ordered Sn0.5Ge0.5Te (space group Fdd2, No. 43) by MACE-MPA-0 (machine-learned potential) → mean atomic volume 31 Å3/atom
Y3Cu7Zn2 (space group C2/m, No. 12), Ta_Y (16-fold site), 1 out of 9 by r2SCAN+SOC → electronic density of states near the Fermi level (within about 0.4 eV) 0.584 states/eV per atom